Calculated properties

According to r²SCAN+U, trigonal Ba3CaU2O9 (P-3m1, #164) has an electron density-of-states effective mass of 6.9 m0, an effective conduction band density of states (300 K) of 4.5e+20 cm^-3, a ΔE to next CB (same spin) of 0.00 eV, a hole DOS mass mdh of 32 m0, an effective density of states at the valence band edge at room temperature of 4.5e+21 cm^-3 and a VB1–VB2 splitting in the spin channel of the VBM of 1.22 eV. According to r2SCAN meta-GGA, monoclinic Na2Pb2MgO6 (C2/m, #12) has an electron density-of-states effective mass of 0.37 m0, an effective conduction band density of states (300 K) of 5.6e+18 cm^-3, an energy separation between the two lowest conduction bands of 2.68 eV, an effective hole mass of 4.3 m0, a hole DOS mass mdh of 8.4 m0 and an effective density of states at the valence band edge at room temperature of 6.1e+20 cm^-3. At the r²SCAN+rVV10 level, monoclinic Ba2Mg2Sb3 (C2/m, #12) shows an electron density-of-states effective mass of 1.1 m0, an effective conduction band density of states (300 K) of 3.1e+19 cm^-3, an energy separation between the two lowest conduction bands of 0.33 eV, an effective hole mass of 0.52 m0, a hole DOS mass mdh of 1.1 m0 and an effective density of states at the valence band edge at room temperature of 2.9e+19 cm^-3. According to r²SCAN+rVV10, trigonal Li2PuI6 (P-31m, #162) has an electron density-of-states effective mass of 7.7 m0, an effective conduction band density of states (300 K) of 5.4e+20 cm^-3, a ΔE to next CB (same spin) of 0.18 eV, an effective hole mass of 3.7 m0, a hole DOS mass mdh of 3.6 m0 and an effective density of states at the valence band edge at room temperature of 1.7e+20 cm^-3. At the r2SCAN meta-GGA level, β-lithium ammonium sulfate (Pna2_1, #33) shows an electron density-of-states effective mass of 0.60 m0, an effective conduction band density of states (300 K) of 1.2e+19 cm^-3, an energy separation between the two lowest conduction bands of 1.40 eV, an effective hole mass of 13 m0, a hole DOS mass mdh of 10 m0 and an effective density of states at the valence band edge at room temperature of 7.9e+20 cm^-3. At the r2SCAN meta-GGA level, orthorhombic AgCrSnS3 (Cmcm, #63) shows an electron density-of-states effective mass of 4.1 m0, an effective conduction band density of states (300 K) of 2.1e+20 cm^-3, a ΔE to next CB (same spin) of 0.01 eV, an effective hole mass of 1.0 m0, a hole DOS mass mdh of 1.6 m0 and an effective density of states at the valence band edge at room temperature of 5e+19 cm^-3. According to r²SCAN+rVV10, trigonal Ba5O4(OH)2 (P-3m1, #164) has an electron density-of-states effective mass of 2.0 m0, an effective conduction band density of states (300 K) of 7.3e+19 cm^-3, an energy separation between the two lowest conduction bands of 0.56 eV, an effective hole mass of 3.6 m0, a hole DOS mass mdh of 6.8 m0 and an effective density of states at the valence band edge at room temperature of 4.4e+20 cm^-3. At the r²SCAN+rVV10 level, triclinic C15H14F2O3S (P-1, #2) shows an electron density-of-states effective mass of 13 m0, an effective conduction band density of states (300 K) of 1.2e+21 cm^-3, an energy separation between the two lowest conduction bands of 0.00 eV, an effective hole mass of 20 m0, a hole DOS mass mdh of 11 m0 and an effective density of states at the valence band edge at room temperature of 9.6e+20 cm^-3. At the r²SCAN+rVV10 level, tetragonal Fr2K5O2Br3 (I4/mmm, #139) shows an electron density-of-states effective mass of 0.36 m0, an effective conduction band density of states (300 K) of 5.5e+18 cm^-3, an energy separation between the two lowest conduction bands of 0.70 eV, an effective hole mass of 2.4 m0, a hole DOS mass mdh of 6.0 m0 and an effective density of states at the valence band edge at room temperature of 3.7e+20 cm^-3. At the r²SCAN+rVV10 level, monoclinic C10H16B2N2O2 (C2/c, #15) shows an electron density-of-states effective mass of 6.3 m0, an effective conduction band density of states (300 K) of 4e+20 cm^-3, an energy separation between the two lowest conduction bands of 0.12 eV, an effective hole mass of 7.8 m0, a hole DOS mass mdh of 7.8 m0 and an effective density of states at the valence band edge at room temperature of 5.5e+20 cm^-3. At the r2SCAN meta-GGA level, CaAl2SiO4(OH)4 (I41/a) shows an electron density-of-states effective mass of 0.49 m0, an effective conduction band density of states (300 K) of 8.6e+18 cm^-3, an energy separation between the two lowest conduction bands of 0.94 eV, an effective hole mass of 8.0 m0, a hole DOS mass mdh of 11 m0 and an effective density of states at the valence band edge at room temperature of 9.7e+20 cm^-3. According to HSE06 with spin–orbit coupling, cubic Cu3AsO4 (P-43m, #215) has an electron density-of-states effective mass of 0.35 m0, an effective conduction band density of states (300 K) of 5.2e+18 cm^-3, an effective hole mass of 3.0 m0, a hole DOS mass mdh of 6.0 m0 and an effective density of states at the valence band edge at room temperature of 3.7e+20 cm^-3. At the r2SCAN meta-GGA level, tetragonal LaYCu2O2S2 (P4mm, #99) shows an electron density-of-states effective mass of 0.45 m0, an effective conduction band density of states (300 K) of 7.5e+18 cm^-3, an energy separation between the two lowest conduction bands of 0.08 eV, an effective hole mass of 1.2 m0, a hole DOS mass mdh of 2.5 m0 and an effective density of states at the valence band edge at room temperature of 1e+20 cm^-3. At the r2SCAN meta-GGA level, tetragonal Nb4Pt5Sn5 (I-4, #82) shows an electron density-of-states effective mass of 1.3 m0, an effective conduction band density of states (300 K) of 3.8e+19 cm^-3, an energy separation between the two lowest conduction bands of 0.22 eV, an effective hole mass of 2.0 m0, a hole DOS mass mdh of 5.8 m0 and an effective density of states at the valence band edge at room temperature of 3.5e+20 cm^-3. At the r²SCAN+rVV10 level, rhombohedral aluminum monotelluride (R3m, #160) shows an electron density-of-states effective mass of 1.2 m0, an effective conduction band density of states (300 K) of 3.2e+19 cm^-3, an energy separation between the two lowest conduction bands of 0.61 eV, an effective hole mass of 0.41 m0, a hole DOS mass mdh of 0.72 m0 and an effective density of states at the valence band edge at room temperature of 1.5e+19 cm^-3. At the r²SCAN+rVV10 level, rhombohedral Ga7Se10 (R32, #155) shows an electron density-of-states effective mass of 0.66 m0, an effective conduction band density of states (300 K) of 1.3e+19 cm^-3, an energy separation between the two lowest conduction bands of 0.11 eV, an effective hole mass of 5.8 m0, a hole DOS mass mdh of 9.0 m0 and an effective density of states at the valence band edge at room temperature of 6.7e+20 cm^-3. According to r2SCAN meta-GGA, cubic ZnHfF6 (Fm-3m, #225) has an electron density-of-states effective mass of 0.59 m0, an effective conduction band density of states (300 K) of 1.1e+19 cm^-3, an energy separation between the two lowest conduction bands of 0.74 eV, an effective hole mass of 1.5 m0, a hole DOS mass mdh of 13 m0 and an effective density of states at the valence band edge at room temperature of 1.2e+21 cm^-3. At the r²SCAN+rVV10 level, triclinic C10H17NO5S (P-1, #2) shows an electron density-of-states effective mass of 9.3 m0, an effective conduction band density of states (300 K) of 7.2e+20 cm^-3, an energy separation between the two lowest conduction bands of 0.03 eV, an effective hole mass of 12 m0, a hole DOS mass mdh of 10 m0 and an effective density of states at the valence band edge at room temperature of 8e+20 cm^-3. At the r²SCAN+rVV10 level, monoclinic C10H12N2 (P2_1/c, #14) shows an electron density-of-states effective mass of 1.6 m0, an effective conduction band density of states (300 K) of 5.2e+19 cm^-3, an energy separation between the two lowest conduction bands of 0.22 eV, an effective hole mass of 2.4 m0, a hole DOS mass mdh of 2.5 m0 and an effective density of states at the valence band edge at room temperature of 9.9e+19 cm^-3. At the r2SCAN meta-GGA level, monoclinic magnesium ultraphosphate (P2_1/c, #14) shows an electron density-of-states effective mass of 0.57 m0, an effective conduction band density of states (300 K) of 1.1e+19 cm^-3, an energy separation between the two lowest conduction bands of 0.10 eV, an effective hole mass of 5.4 m0, a hole DOS mass mdh of 10 m0 and an effective density of states at the valence band edge at room temperature of 7.9e+20 cm^-3. According to r²SCAN+rVV10, monoclinic C10H8N2S2 (P2_1/c, #14) has an electron density-of-states effective mass of 3.5 m0, an effective conduction band density of states (300 K) of 1.7e+20 cm^-3, an energy separation between the two lowest conduction bands of 0.00 eV, an effective hole mass of 1.7 m0, a hole DOS mass mdh of 3.0 m0 and an effective density of states at the valence band edge at room temperature of 1.3e+20 cm^-3. At the r2SCAN meta-GGA level, Ag3ZnF8 (Cm) shows an electron density-of-states effective mass of 13 m0, an effective conduction band density of states (300 K) of 1.1e+21 cm^-3, a ΔE to next CB (same spin) of 0.09 eV, an effective hole mass of 7.8 m0, a hole DOS mass mdh of 9.7 m0 and an effective density of states at the valence band edge at room temperature of 7.5e+20 cm^-3. According to r²SCAN+U, Li2UPuF8 (I-4) has an electron density-of-states effective mass of 30 m0, an effective conduction band density of states (300 K) of 4.2e+21 cm^-3, a ΔE to next CB (same spin) of 0.19 eV, a hole DOS mass mdh of 34 m0, an effective density of states at the valence band edge at room temperature of 5e+21 cm^-3 and a VB1–VB2 splitting in the spin channel of the VBM of 0.04 eV. At the r2SCAN meta-GGA level, orthorhombic lithium orthovanadate (Pmn2_1, #31) shows an electron density-of-states effective mass of 25 m0, an effective conduction band density of states (300 K) of 3.2e+21 cm^-3, an energy separation between the two lowest conduction bands of 0.00 eV, an effective hole mass of 5.1 m0, a hole DOS mass mdh of 6.4 m0 and an effective density of states at the valence band edge at room temperature of 4.1e+20 cm^-3. According to r²SCAN+U, Mg14ZnFeO16 (Pmmm) has an electron density-of-states effective mass of 0.39 m0, an effective conduction band density of states (300 K) of 6.2e+18 cm^-3, a ΔE to next CB (same spin) of 0.15 eV, a hole DOS mass mdh of 18 m0, an effective density of states at the valence band edge at room temperature of 2e+21 cm^-3 and a VB1–VB2 splitting in the spin channel of the VBM of 0.59 eV. According to r2SCAN meta-GGA, tetragonal Ba7SrTi8O24 (I4mm, #107) has an electron density-of-states effective mass of 1.3 m0, an effective conduction band density of states (300 K) of 3.7e+19 cm^-3, an energy separation between the two lowest conduction bands of 0.01 eV, an effective hole mass of 1.6 m0, a hole DOS mass mdh of 3.1 m0 and an effective density of states at the valence band edge at room temperature of 1.4e+20 cm^-3. According to r2SCAN meta-GGA, cubic Na4HF3 (Pm-3m, #221) has an electron density-of-states effective mass of 1.7 m0, an effective conduction band density of states (300 K) of 5.6e+19 cm^-3, an energy separation between the two lowest conduction bands of 2.55 eV, an effective hole mass of 6.7 m0, a hole DOS mass mdh of 12 m0 and an effective density of states at the valence band edge at room temperature of 1e+21 cm^-3. According to r²SCAN+rVV10, triclinic N2S4O2 (P-1, #2) has an electron density-of-states effective mass of 5.1 m0, an effective conduction band density of states (300 K) of 2.9e+20 cm^-3, an energy separation between the two lowest conduction bands of 0.08 eV, an effective hole mass of 5.4 m0, a hole DOS mass mdh of 4.7 m0 and an effective density of states at the valence band edge at room temperature of 2.5e+20 cm^-3. At the r²SCAN+rVV10 level, triclinic C30H34O2 (P-1, #2) shows an electron density-of-states effective mass of 12 m0, an effective conduction band density of states (300 K) of 1e+21 cm^-3, an energy separation between the two lowest conduction bands of 0.18 eV, an effective hole mass of 18 m0, a hole DOS mass mdh of 15 m0 and an effective density of states at the valence band edge at room temperature of 1.4e+21 cm^-3. According to r²SCAN+rVV10, triclinic C20H15Br2NO (P-1, #2) has an electron density-of-states effective mass of 5.0 m0, an effective conduction band density of states (300 K) of 2.8e+20 cm^-3, an energy separation between the two lowest conduction bands of 0.00 eV, an effective hole mass of 19 m0, a hole DOS mass mdh of 7.9 m0 and an effective density of states at the valence band edge at room temperature of 5.6e+20 cm^-3. At the r²SCAN+U level, cubic YCu4Co3O12 (Im-3, #204) shows an electron density-of-states effective mass of 10 m0, an effective conduction band density of states (300 K) of 8.3e+20 cm^-3, a ΔE to next CB (same spin) of 0.03 eV, an effective hole mass of 1.3 m0, a hole DOS mass mdh of 3.3 m0 and an effective density of states at the valence band edge at room temperature of 1.5e+20 cm^-3. According to r²SCAN+U, KSr2UO5 (Immm) has an electron density-of-states effective mass of 3.2 m0, an effective conduction band density of states (300 K) of 1.4e+20 cm^-3, a ΔE to next CB (same spin) of 0.05 eV, a hole DOS mass mdh of 32 m0, an effective density of states at the valence band edge at room temperature of 4.5e+21 cm^-3 and a VB1–VB2 splitting in the spin channel of the VBM of 1.34 eV.